Calculated properties

We ran HSE06 on r2SCAN geometries on an O atom (neighbours Ga at 1.89 Å (which has 4 O), Zn at 1.94 Å (4 O), Zn at 2.05 Å (4 O), Zn at 2.16 Å (4 O); 2.61 Å from the defect) at interstitial H (charge -1; as H on metal; nearest metals Zn at 1.7 Å, Zn at 2.0 Å, Zn at 2.4 Å, Zn at 2.5 Å and Zn at 2.9 Å) in a-GaZnO (Ga:Zn = 1:5) (remark: such values missed their lab check; a learned potential made the glass; usually not the lowest form at this charge) and found that its ¹⁷O quadrupolar coupling constant C_Q is -3.89 MHz and its asymmetry parameter of the nuclear quadrupole interaction is 0.79.
We ran RPBE//rev-vdW-DF2 on RuO<sub>2</sub> on Al/Ru-terminated RuAl(110) (remark: the same calculation in rev-vdW-DF2 missed its lab check) and found that its ΔE<sub>ads</sub> (negative for stable adsorption) is -3.72 eV and its formation energy referenced to solid Ru and gas-phase H<sub>2</sub>O and H<sub>2</sub> is 1.55 eV.
When an O atom (bonded to 2 Si at 1.57 to 1.68 Å with an angle of 132°; 2.9 Å from the defect's centre; 3.2 Å into the amorphous SiO2 from the interface at the Ga face (0001) of GaN) at an O vacancy (charge +2; 0.7 Å into the amorphous SiO2 from the interface at the Ga face (0001) of GaN) in a stack of SiO<sub>2</sub>/GaN stack with interfaces on the polar GaN faces is calculated with r2SCAN ΔSCF on HSE06 geometries (remark: atoms' shifts narrowly missed their lab check; one small model of the interface), the O 1s BE shift (reference: mean peak position inside the amorphous SiO<sub>2</sub>, defect absent) is 2.02 eV.
When a surface O atom (bonded to 3 Zr, and to Zr of the adsorbate; 0.4 Å below the adsorbate-free surface's top heavy atom) beside intact adsorbed Zr(NEtMe)4 on clean m-ZrO<sub>2</sub>(-111) (adsorbed at an areal density of 0.75/nm²) is calculated with r2SCAN+rVV10, the O-Zr bond length (min) is 2.19 Å, the longest O–Zr bond length is 2.35 Å and the O–Zr bond length to the adsorbate is 2.42 Å.
When S on the O site neighboring a Cu interstitial defect (S<sub>O</sub>–Cu<sub>i</sub>) in monoclinic HfO<sub>2</sub> (charge +2, spin 1/2, on the O site with 3 Hf at a mean 2.08 Å, about C1 symmetry, nucleus: Hf with 7 O at 2.06 to 2.21 Å and 1 Cu at 2.61 Å, 2.61 Å from the atom with the most spin) is calculated with r2SCAN on HSE06 geometries, the atomic spin population (Voronoi partitioning) is -0.005 electrons.
We ran DFT (PBEsol) on Mg substituting for Rh at the Σ3 (112)[1-10] symmetric tilt grain boundary in RhAl with the CsCl structure (solute coverage of one atom per 0.87 nm²) (remark: not checked against measurements) and found that its min E<sub>seg</sub> vs. substitutional solute in bulk RhAl (E<sub>seg</sub> < 0: segregation favored) is -1.08 eV.
When a Hf atom (bonded to 3 O at 2.03 to 2.10 Å, 2 W at 3.12 to 3.29 Å and 1 Hf at 3.39 Å; 2.3 Å from the defect's centre; 2.1 Å into the orthorhombic Hf0.5Zr0.5O2 from the electrode's outer plane that the polarization points towards) at an O vacancy (4.1 Å into the orthorhombic Hf0.5Zr0.5O2 from the electrode's outer plane that the polarization points towards) in a stack of orthorhombic Hf0.5Zr0.5O2 between W(001) electrodes is calculated with r2SCAN ΔSCF (remark: atoms' shifts narrowly missed their lab check; one small model of the interface; the oxide's binding energies are probably too high), the Hf 4f core-level shift relative to the free HfF<sub>4</sub> molecule (solid BE from E<sub>F</sub>, molecular BE from E<sub>vac</sub>) is -9.74 eV.
When the band of the O-H stretch of OH bonded to two Al (3 modes per cell) at the reacting site after the step O-H* + HfI4 → O-HfI3* + HI on hydroxylated α-Al<sub>2</sub>O<sub>3</sub>(0001) surface with 15.3 bridging OH groups per nm² (supercell cross-section 1.4 nm²) is calculated with DFT (PBEsol) (remark: not checked against measurements; the product may have lower forms), the IR band intensity per simulation cell (electric field along the surface normal) is 98 km/mol.
We ran ωB97X-D3(BJ) on the reactant complex of the gas-phase protolysis ReCl5 + H2O2 → Re(OOH)Cl4 + HCl (triplet) and found that its H–Cl distance (bond formed in the reaction) is 2.21 Å and its MBO(H–Cl) for the bond formed during the reaction is 0.09.
When gaseous LaCl2(NMe2) (name: dichloro(dimethylamido)lanthanum) is calculated with binary-encounter-Bethe (BEB) theory on G0W0 levels//ωB97X-D3(BJ) (remark: not checked against measurements), the maximum total electron ionization cross section σ<sub>max</sub> is 21.5 Å² and the electron energy at the ionization cross section maximum is 68 eV.
When an O vacancy near the interface of SiO2 on Si3N4 (model 2) (2.2 Å deep in the a-SiO<sub>2</sub> layer measured from interface 1, bonded to 2 Si) is calculated with HSE06 hybrid DFT (remark: one site in one model; a metastable level; this method missed its lab check), the ε(+2/+1) − E<sub>VBM</sub>, a-Si<sub>3</sub>N<sub>4</sub> is 0.40 eV, the thermodynamic transition level (+2/+1), energy below the conduction band minimum of amorphous Si<sub>3</sub>N<sub>4</sub> is 4.04 eV, the ε(+2/+1) − E<sub>VBM</sub>, a-SiO<sub>2</sub> is 3.12 eV and the thermodynamic transition level (+2/+1), energy below the conduction band minimum of amorphous SiO<sub>2</sub> is 4.35 eV.
When Ge on the Al site neighboring a vacant N site (GeAl–VN) in AlN (charge -1, spin 1/2, about Cs symmetry, nucleus: N with 4 Al at 1.89 to 1.98 Å, 1.98 Å from the atom with the most spin, mean of 2 alike) is calculated with HSE06 hybrid DFT (remark: this charge is never the stable one), the nitrogen-14 hyperfine interaction tensor eigenvalue closest to zero is 16.6 MHz, the ¹⁴N principal hyperfine coupling constant (middle by magnitude) is 16.8 MHz, the largest-magnitude principal value of the ¹⁴N hyperfine tensor is 20.6 MHz and the core spin-polarisation contribution to the ¹⁴N Fermi contact term is -0.86 MHz.
We ran transition-state theory on r2SCAN+rVV10 on the etch step (*Ge)SiCl3 + HF(g) + H2O(g) → *GeH + H2O(g) + SiCl3F(g) (HF breaking the last Si-Ge back bond, with H2O as the proton's relay) on H/Ge(111) at a coverage of one H on every top-layer Ge atom (supercell cross-section 1.25 nm²) (remark: this method missed its lab check on barriers) and found that its log10 of the rate constant in s⁻¹ for reaction from the adsorbed state at 25 °C is -15.4, its log10 of the rate constant in s⁻¹ for reaction from the adsorbed state at 250 °C is -4.5 and its log10 of the rate constant in s⁻¹ for reaction from the adsorbed state at 600 °C is 1.2.
We ran r2SCAN+rVV10 on m-Hf<sub>0.5</sub>Zr<sub>0.5</sub>O<sub>2</sub> (P21/c) (coherent with the (101) plane of the polar phase at -3% biaxial strain, in its own most stable orientation, one SQS supercell (Hf<sub>16</sub>Zr<sub>16</sub>O<sub>64</sub>)) (remark: not checked against measurements; the monoclinic phase is strongly distorted) and found that its total energy difference with respect to the Pca2_1 ferroelectric film is -5.2 meV per formula unit.
When Cl at an interstitial site in amorphous In-Zn oxide (In:Zn = 5:1 at. ratio) is calculated with HISS (remark: a learned potential made the glass; not checked against measurements; a lower hop is often missed; one hop doesn't show how mobile it is), the std. dev. over sites of the minimum single-hop Cl migration energy, charge state -1 is 0.84 eV.
We ran harmonic transition-state theory on optB88-vdW//rev-vdW-DF2 on the step MoBr<sub>4</sub>* + Si* → MoBr<sub>3</sub>* + SiBr* on the (10-11) surface of hexagonal MoSi<sub>2</sub>, Si-terminated (remark: the same calculation in rev-vdW-DF2 missed its lab check on barriers; the surface itself rearranges; a much lower path may exist; further bonds break past the saddle) and found that its log10(k<sub>f</sub>/s⁻¹) at 200 °C, per site at unit coverages is -2.7, its log10(k<sub>f</sub>/s⁻¹) at 300 °C, per site at unit coverages is 0.0, its log10(k<sub>f</sub>/s⁻¹) at 400 °C, per site at unit coverages is 2.0 and its log10 of the reverse reaction rate per site in s⁻¹ at unit coverages and 300 °C is -3.6.
We ran PBEsol at r2SCAN's lattice on Si on the Hf site neighboring a vacant Hf site (SiHf–VHf) in ZrHfO<sub>4</sub> (Pc) (polar orthorhombic phase, alternating Hf and Zr (001) layers, charge state -4, C1 symmetry) and found that its length of the shortest Si–O bond at the defect center is 1.594 Å.
When the etch step (*Si)SiF3 + *Ge-F → *Si-*Ge + SiF4(g), where the two that stay were already bonded before the step (SiF4 leaving, with a neighbour's F; once the site has reacted with 2 F2) on (100) surface of Si<sub>0.5</sub>Ge<sub>0.5</sub> in the 2×1 reconstruction with one F at each end of every dimer (Si–F = 1.56/1.58/1.60 Å and Si–Si = 2.33 Å at the reacting Si before scission of its 2.33 Å bond, 1.22 nm² supercell) is calculated with RPBE//r2SCAN+rVV10 (remark: r2SCAN+rVV10 missed its lab check on barriers; one random arrangement of the alloy), the reaction barrier is 0.79 eV.
When In on Ga's site next to a vacancy of N in wurtzite GaN (P63mc) (charge +2, spin 1/2, about Cs symmetry, nucleus: Ga with 4 N at 1.94 to 1.95 Å, 3.29 Å from the atom with the most spin, mean of 2 alike) is calculated with DD-PBE0 on HSE06 geometries (remark: the sign means little, as η is near 1), the ⁶⁹Ga nuclear quadrupole coupling eQV_zz/h is 5.34 MHz.
We ran LAK on r2SCAN geometries on an In atom (bonded to 6 O; 3.50 Å from the defect) at an O vacancy with one H 2.0 Å away (charge -1; as H on metal; the missing O was bonded to 1 In and 2 Ga; the metals nearest to the vacant site are In at 1.5 Å, Ga at 2.0 Å, Ga at 2.6 Å, Zn at 3.3 Å and Ga at 3.4 Å) in amorphous In-Ga-Zn oxide (In:Ga:Zn = 2:3:1) (remark: such values missed their lab check, which had only other elements; a learned potential made the glass; it may ionize in a larger cell; metals trap two of the electrons, and in HSE06 such forms are almost never as stable as charge +1) and found that its nuclear quadrupole interaction constant C_Q(¹¹⁵In) is -101 MHz.
When the band of the Si-O stretch of OH bonded to Si (the lower in wavenumber of 2 such; one mode per cell) at the reacting site after the step Mg-O-H* + Hf(NMe2)4 → Mg-O-Hf(NMe2)3* + HNMe2 (earlier: MgCp2 binds at O-H and loses Cp as CpH, then H2O replaces the grafted group's Cp with OH, releasing CpH) on α-cristobalite SiO2(101) with 4.9 single silanols per nm² (1.6 nm² cell) is calculated with r2SCAN+rVV10 (remark: such values missed their lab check in r2SCAN+rVV10; the product may have lower forms), the harmonic normal-mode frequency is 916 cm⁻¹ and the harmonic band position after H → D exchange is 920 cm⁻¹.
We ran ωB97M-V/SMD//B3LYP-D4 on Si-Si cleavage by HF<sub>2</sub>⁻(aq) in SiGe modeled as the SiH<sub>2</sub>(OH)-Si(SiH<sub>3</sub>)<sub>2</sub>GeH<sub>3</sub> cluster (3 additional explicit water molecules, 1 M etchant, associative mechanism) (remark: this method missed its lab check; rough, as its top isn't a saddle) and found that its ΔG‡(25 °C, largest rise from reactants or any earlier minimum) is 54.4 kJ mol⁻¹, its log10 of the reaction rate per bond in 1/s from the Eyring equation at 25 °C with 1 M etchant is 3.3 and its decimal logarithm of the second-order Eyring rate coefficient per bond in dm³ mol⁻¹ s⁻¹ at 25 °C and infinite dilution is 3.3.
When a Ga atom (bonded to 4 O; 3.07 Å from the defect) at interstitial H (charge -1; as a hydroxyl; nearest metals Zn at 2.4 Å, Ga at 2.4 Å, Zn at 2.4 Å, Zn at 2.7 Å and Ga at 3.1 Å) in amorphous phase of In-Ga-Zn-O with 2:1:3 cation stoichiometry is calculated with r2SCAN meta-GGA (remark: not checked against measurements; a learned potential made the glass; it may ionize in a larger cell; metals trap two of the electrons, and in HSE06 such forms are almost never as stable as charge +1; without the cell's charged background, about 0.2 eV higher per unit of positive charge; with the core hole its sign may differ), the initial-state Ga 1s core-level binding energy shift relative to the Ga average in the defect-free film is 0.32 eV and the Ga 1s binding energy shift without final-state effects, relative to the same atom in the absence of the defect is 0.34 eV.
When an O atom (bonded to 1 In and 3 Ga at 1.86 to 2.27 Å) in a-InGaO (In:Ga = 1:2) (non-defective cell, melt-quench realization 4) is calculated with HSE06 on r2SCAN geometries (remark: such values missed their lab check; a learned potential made the glass), the ¹⁷O quadrupolar coupling constant C_Q is 3.19 MHz.
We ran r2SCAN meta-GGA on an O atom (bonded to 2 In and 2 Zn; 3.56 Å from the defect) at an O vacancy holding two H (charge +2; as one H on metal and a hydroxyl; the missing O was bonded to 2 In and 2 Zn; nearest metals Zn at 1.9 Å, In at 2.4 Å, Zn at 2.7 Å, In at 2.7 Å and Zn at 3.1 Å) in a-InZnO (In:Zn = 1:2) (remark: such values missed their lab check; a learned potential made the glass) and found that its ¹⁷O quadrupolar coupling constant C_Q is -2.65 MHz and its asymmetry parameter of the nuclear quadrupole interaction is 0.89.
When the aqueous oxidation of the Si-As bond of SiH2(OH)-AsH2 (a cluster model of arsenic-doped silicon) by H2O2 with F⁻ (stepwise oxidation mechanism, with 3 additional explicit waters, etchant as a preformed complex at 1 M) is calculated with ωB97M-V/C-PCM//B3LYP-D4 (remark: this method missed its lab check), the Gibbs energy change ΔG for forming the prereaction complex from the separated reactants at 25 °C is 14.0 kJ mol⁻¹, the Gibbs free energy change at 25 °C from the separated reactants to transition state 1 (Si-F bond-forming step) is 40.0 kJ mol⁻¹, the ΔG(INT1, adduct) at 25 °C relative to separated reactants is 12.5 kJ mol⁻¹, the free energy of the second transition state (Si–As bond breaking) relative to the isolated reactants at 25 °C is 9.6 kJ mol⁻¹, the Gibbs free energy of the second intermediate (bond cleaved, new group on the central atom) relative to the separated reactants at 25 °C is -0.9 kJ mol⁻¹ and the Gibbs energy of the third transition state relative to the separated reactants (As-O forms, O-O breaks and 2 H transfers, 25 °C) is 57.7 kJ/mol.
When Ir growth on Ir(111) by thermal ALD, half-cycle A: Ir(CH<sub>2</sub>CHCH<sub>2</sub>)(CO)<sub>3</sub>, half-cycle B: H<sub>2</sub>O<sub>2</sub> (doses: 10 Pa for 2 s then 100 Pa for 10 s, with 5 s purges) is calculated with a mean-field microkinetic model on optB88-vdW//rev-vdW-DF2 (worse than guessing on published processes) (remark: this model missed its lab check; the model has no sink for the precursor's carbon, so any that stays limits growth; self-limited growth; growth that counts as self-limited may still rise with the dose), the net growth per cycle (GPC) of Ir at 200 °C is 12 atoms/nm².
We ran r2SCAN meta-GGA on an In atom (bonded to 5 O; to 6 O without the defect; 2.37 Å from the defect) at an O vacancy holding one H (charge +1; as H on metal; the missing O was bonded to 4 In; nearest metals In at 2.1 Å, In at 2.2 Å, In at 2.4 Å, In at 2.8 Å and Zn at 3.7 Å) in amorphous In-Zn oxide (In:Zn = 2:1) (remark: not checked against measurements; a learned potential made the glass; the structure isn't a minimum in HSE06; without the cell's charged background, about 0.2 eV higher per unit of positive charge; with the core hole its sign may differ) and found that its initial-state In 1s core-level binding energy shift relative to the In average in the defect-free film is 0.27 eV and its In 1s binding energy shift without final-state effects, relative to the same atom in the absence of the defect is 0.25 eV.
We ran harmonic transition-state theory on r2SCAN+rVV10//rev-vdW-DF2 on the reaction Al(CH3)2Cl* → Al(CH3)Cl* + CH3* on Al-terminated θ-CuAl2(001) precovered with 2.2 Me-amd per nm² (1.83 nm² cell, Me-amd: N,N'-dimethylacetamidinate) (remark: the same calculation in rev-vdW-DF2 missed its lab check on clean surfaces' barriers; the layer has a lower arrangement that the search missed; the barrier may be too high, as the path starts above the reactants' lowest state; counts from the reactant's rearranged layer; the top may be too high, as its layer is in a higher form than the reactant's; may be too fast, as any rise to the separated fragments isn't counted) and found that its decadic logarithm of the reactive sticking coefficient at 300 °C in the absence of blocking by the layer is -0.2.
When an In atom (bonded to 5 O at 2.03 to 2.42 Å) in amorphous In2O3 (defect-free, quenched sample 6) is calculated with HSE06 on r2SCAN geometries (remark: such values missed their lab check, which had only other elements; a learned potential made the glass), the nuclear quadrupole interaction constant C_Q(¹¹⁵In) is 142 MHz.
We ran r2SCAN meta-GGA on As on In's site in InAlP2 (P-4m2) and found that its number of unpaired spins in charge state +2 is 0.0, its number of unpaired spins in charge state +1 is 1, its number of unpaired spins in charge state 0 is 0.0, its number of unpaired spins in charge state -1 is 1, its number of unpaired spins in charge state -2 is 0.0 and its m<sub>loc</sub>(As), q = +1, PAW-sphere projection is 0.08 μB.
We ran RPBE//rev-vdW-DF2 on bond scission in RhCl(PF3)2* to give RhCl(PF3)* and PF3* on Rh(211) with a pre-existing NH adlayer of density 7.9 nm⁻² (in-plane cell area 1.78 nm²) (remark: an adsorbed state may be short-lived; it may split as it lands; the saddle has no imaginary mode on a rigid slab) and found that its reaction barrier measured from the adsorbed reactant is 1.10 eV.